DFT results

DFT-PBEsol gives a neutral Cu vacancy (V_Cu) in tetragonal SrPtCuAs2 (strontium platinum copper arsenide) (P4/nmm) (30-atom cell) a density of states within about 0.4 eV of the Fermi energy of 0.321 states/eV per atom.
PET-MAD-S 1.6+D3(BJ) (machine-learned potential) gives the (010) surface of Hg2Zn3S4Se (Cm) (3.9 Å film) a γ_surf of 0.43 J/m².